First-principles data

At the r2SCAN+rVV10 level, Rb2AgBr3 in Pnma shows a conduction-band effective mass of 0.38 m₀. At the r²SCAN level, FeNi4Cu2 in C2/m shows a ΔH_f of 0.0 eV atom⁻¹. According to r2SCAN+rVV10, Ag2CdCl4 in I-42m has an electron density-of-states effective mass of 0.36 m₀, an effective DOS N_c (T = 300 K) of 5.5e+18 cm^-3, a gap to the next-higher conduction band of 3.21 eV, a hole effective mass of 2.8 m₀, a hole density-of-states effective mass of 4.1 m₀ and a valence-band effective DOS at 300 K of 2.1e+20 cm^-3. At the r²SCAN level, BaCu2H4 in Cc shows a mean Ba Bader volume of 27.0 Å^3, a mean Cu Bader volume of 14.7 Å^3 and a mean H Bader volume of 8.1 Å^3. According to r2SCAN+U, sigma-Ni2P2O7 has an average nickel spin moment with its induced spin polarisation included of 2 Bohr magnetons. According to r2SCAN+rVV10, La6MnBi2 in P-62m has a Mn local moment of -4.10 Bohr magnetons. At the r²SCAN level, Zr3PbO in Cmcm shows a ⟨q_Bader⟩(Zr) of 1.07 e, a ⟨q_Bader⟩(Pb) of -1.70 e and a ⟨q_Bader⟩(O) of -1.50 e. According to r²SCAN, Y2PdGa2 in P4/mbm has a ΔH_f of -0.8 eV atom⁻¹. According to r²SCAN, NiCu3 in I4/mmm has an optical reflectivity R at 450 nm of 59 %, an optical reflectivity R at 550 nm of 64 %, an optical reflectivity R at 633 nm of 65 % and an optical reflectivity R at 650 nm of 65 %. According to r²SCAN, Ba3AgBi2O9 in P-3m1 has a 400–700 nm absorption cross section per volume of a sphere in water in the small-particle limit of 25 μm²/μm³ and a 700–1350 nm absorption cross section per volume of a sphere in water in the small-particle limit of 18 μm²/μm³. At the r²SCAN level, LaRhZn3 in P21/m shows a cell volume per atom of 18 Å3/atom. At the HSE06 level, InGaRhS4 in Imma shows a computed bandgap of 0.0 eV. At the r²SCAN level, RhHg2 in P4/mmm shows a mean Rh Bader volume of 16.9 Å^3 and a mean Hg Bader volume of 23.4 Å^3. At the r²SCAN level, YPdGa5 in P4/mmm shows a ρλ figure of merit along the worst transport axis of 21.3 ×10⁻¹⁶ Ω m². At the r²SCAN level, MnAl2 in C2/c shows a largest magnetic moment from the spin density integrated over an atomic sphere of 2.85 Bohr magnetons. At the r²SCAN level, La2Ni3OsSi4 in P-4m2 shows a 5d-projected electron count per La site in the occupied bands of 2.4, a DOS-weighted average of E − E_F over occupied La 5d states of -3.01 eV, a 4f-projected electron count per La site in the occupied bands of 0.2, a DOS-weighted average of E − E_F over occupied La 4f states of -2.07 eV, a 3d-projected electron count per Ni site in the occupied bands of 8.8 and a DOS-weighted average of E − E_F over occupied Ni 3d states of -2.31 eV. At the r²SCAN level, Rh2SnSb in Pmc21 shows an unscreened Drude plasma frequency ħω_p of 3.47 eV, a smallest principal value of unscreened ħω_p of 2.60 eV, a lowest bulk plasmon energy of 17.86 eV, an absorptance averaged over the solar spectrum in the opaque limit of 48 %, a T_vis of a 10 nm film of 25 % and a width of the photon-energy range with hyperbolic dispersion of 0.02 eV. At the r2SCAN+rVV10 level, Na3HoI6 in C2 (remark: 4f levels left out) shows a computed E_g^dir of 3.81 eV, a computed E_gap with SO coupling of 3.41 eV and a computed lowest direct bandgap including spin-orbit interaction of 3.62 eV. At the r2SCAN+rVV10 level, CsHg2AuCl8 in P-1 shows a computed E_g^dir of 1.79 eV and a computed E_gap with SO coupling of 1.76 eV. At the r²SCAN level, V4WFe5 in P4/mmm shows an imaginary part of the interband dielectric function at 3 eV of 23 and an imaginary part of the interband dielectric function at 5 eV of 10. According to r²SCAN, LaCu2Zn in R3m has a density of states at the Fermi level of 0.82 per eV per atom. At the r²SCAN level, Ba2Pt3O8 in R-3m shows an incompressibility of 118 GPa. At the r²SCAN level, ordered In0.75Al0.25P in P-43m shows a mean In Bader volume of 21.2 Å^3, a mean Al Bader volume of 6.7 Å^3 and a mean P Bader volume of 31.0 Å^3. According to r2SCAN+rVV10, KErSnCl6 in P312 has a ΔH_f of -2.1 eV atom⁻¹.